compound, space group, system, theory, result
SbTe2, C2/m, -, PBEsol+D3, D(E) averaged from about 0.2 eV below to about 0.2 eV above E_F 0.481 states/eV per atom
Li2In, Cmcm, -, HSE12, D(E) averaged from about 0.2 eV below to about 0.2 eV above E_F 0.212 states/eV per atom
MoCu2Al, P2/m, -, r²SCAN, D(E) averaged from about 0.2 eV below to about 0.2 eV above E_F 0.468 states/eV per atom; ⟨v_F⟩ 3.850 10⁵ m/s; orientationally averaged unscreened plasma frequency 4.697 eV; orientationally averaged ρλ figure of merit 12.54 10⁻¹⁶ Ω m²
orthorhombic ordered CsCo₂Se₁.₅S₀.₅, Amm2, -, r²SCAN, D(E) averaged from about 0.2 eV below to about 0.2 eV above E_F 0.530 states/eV per atom; spin polarization around the Fermi energy -75.25 %; maximum spin magnetic moment on a single atom 2.239 μB
hexagonal SnNiSc, P6₃mc, -, GGA-PBEsol, D(E) averaged from about 0.2 eV below to about 0.2 eV above E_F 0.736 states/eV per atom; polycrystalline shear modulus in the Voigt-Reuss-Hill approximation 47.56 GPa; Young's modulus E in the Hill approximation 124.0 GPa; c11 195.1 GPa; c12 112.3 GPa; c13 70.53 GPa
cubic IrV, Pm3̄m, -, GGA-PBEsol, D(E) averaged from about 0.2 eV below to about 0.2 eV above E_F 1.576 states/eV per atom; ⟨v_F⟩ 3.036 10⁵ m/s; spin polarization around the Fermi energy 32.17 %; maximum spin magnetic moment on a single atom 1.113 μB
orthorhombic Cu₃Ir, Pmm2, -, revTPSS, D(E) averaged from about 0.2 eV below to about 0.2 eV above E_F 0.679 states/eV per atom
L10 AuCu, P4/mmm, -, AM05, D(E) averaged from about 0.2 eV below to about 0.2 eV above E_F 0.272 states/eV per atom; ⟨v_F⟩ 9.719 10⁵ m/s
tetragonal Al₂ZnMo, I4̄m2, -, optPBE-vdW, D(E) averaged from about 0.2 eV below to about 0.2 eV above E_F 0.143 states/eV per atom
tetragonal W₃Hf₂Ta, P4/mmm, -, HSE, D(E) averaged from about 0.2 eV below to about 0.2 eV above E_F 1.053 states/eV per atom
trigonal ordered Sn₀.₅Ge₀.₅, P3̄m1, +0.8% (0001) biaxial strain, GGA-PBEsol, D(E) averaged from about 0.2 eV below to about 0.2 eV above E_F 0.241 states/eV per atom; ⟨v_F⟩ 4.200 10⁵ m/s; strain-induced change in total energy 1.064 meV per atom; mean in-plane stress σ_∥ (positive = tensile) 0.716 GPa
hexagonal InVTiC, P6̄m2, -, GGA-PBEsol, D(E) averaged from about 0.2 eV below to about 0.2 eV above E_F 0.646 states/eV per atom; polycrystalline shear modulus in the Voigt-Reuss-Hill approximation 96.22 GPa; Young's modulus E in the Hill approximation 235.5 GPa; c11 257.7 GPa; c12 52.14 GPa; c13 100.7 GPa
HfZrTa2Si2, I4mm, -, GGA-PBEsol, D(E) averaged from about 0.2 eV below to about 0.2 eV above E_F 0.461 states/eV per atom; polycrystalline shear modulus in the Voigt-Reuss-Hill approximation 67.37 GPa; Young's modulus E in the Hill approximation 178.4 GPa; c11 214.7 GPa; c12 192.7 GPa; c13 88.59 GPa
cubic WCo, Pm3̄m, using the CoFe cell parameters, HLE17, D(E) averaged from about 0.2 eV below to about 0.2 eV above E_F 0.869 states/eV per atom; spin polarization around the Fermi energy -7.11 %; maximum spin magnetic moment on a single atom 1.526 μB
cubic AlYLaIn, F4̄3m, -, LDA, D(E) averaged from about 0.2 eV below to about 0.2 eV above E_F 0.456 states/eV per atom; ⟨v_F⟩ 4.283 10⁵ m/s
hexagonal Zn₄AgIrSi₂, P6̄m2, using the IrRhZn₄Si₂ cell parameters, LDA, D(E) averaged from about 0.2 eV below to about 0.2 eV above E_F 0.251 states/eV per atom
monoclinic PtTe₅, P2/m, -, PBEsol+SOC, D(E) averaged from about 0.2 eV below to about 0.2 eV above E_F 0.293 states/eV per atom
tetragonal NiRhFe, I4mm, -, LDA (VWN), D(E) averaged from about 0.2 eV below to about 0.2 eV above E_F 1.438 states/eV per atom; ⟨v_F⟩ 2.851 10⁵ m/s; spin polarization around the Fermi energy 14.27 %; maximum spin magnetic moment on a single atom 2.339 μB
tetragonal Pb₅C₄Ge, I4̄m2, +0.5% (001) biaxial strain, GGA-PBEsol, D(E) averaged from about 0.2 eV below to about 0.2 eV above E_F 0.143 states/eV per atom; strain-induced change in total energy 0.309 meV per atom; mean in-plane stress σ_∥ (positive = tensile) 0.522 GPa
tetragonal Au₃Rh₂, I4/mmm, -, SOGGA, D(E) averaged from about 0.2 eV below to about 0.2 eV above E_F 1.268 states/eV per atom; spin polarization around the Fermi energy -14.13 %; maximum spin magnetic moment on a single atom 0.452 μB
tetragonal Zn₂TiSi, P4/mmm, -2% (001) biaxial strain, r²SCAN, D(E) averaged from about 0.2 eV below to about 0.2 eV above E_F 0.294 states/eV per atom; ⟨v_F⟩ 6.416 10⁵ m/s; strain-induced change in total energy 10.47 meV per atom; mean in-plane stress σ_∥ (positive = tensile) -6.173 GPa
tetragonal AlZr₂Mg₂, I4/mmm, -, LDA, D(E) averaged from about 0.2 eV below to about 0.2 eV above E_F 0.631 states/eV per atom
cubic CdPdRhSc, F4̄3m, using the ScRhNiCd cell parameters, HISS, D(E) averaged from about 0.2 eV below to about 0.2 eV above E_F 0.409 states/eV per atom; ⟨v_F⟩ 4.695 10⁵ m/s
hexagonal Sc₂CSe, P6₃/mmc, -, r²SCAN, D(E) averaged from about 0.2 eV below to about 0.2 eV above E_F 0.057 states/eV per atom